Zn3V2O8 (zinc orthovanadate) (No. 64) / r2SCAN (remark: doubtful) / electron effective mass m*: 3.16 m0
Sn5SSe9 (P3m1) / PBE+D3(BJ) / electron effective mass m*: 0.27 m0
SnTiS4 (No. 156) / r2SCAN / electron effective mass m*: 0.90 m0
Ge8SSe4Te3 (No. 6), uniaxial strain ∥ [010]: +1.5% / rev-vdW-DF2 (remark: doubtful) / electron effective mass m*: 0.27 m0
Y3AlO6 (No. 8) / PBE / electron effective mass m*: 0.50 m0
InAl3N4 (No. 8), uniaxial strain ∥ [010]: +1.5% / r2SCAN / electron effective mass m*: 0.25 m0
InGaO3 (R3c) / LDA / electron effective mass m*: 0.18 m0
Cs2Pb2Br3I3 (No. 47), at a pressure of 2 GPa / PBEsol / electron effective mass m*: 0.12 m0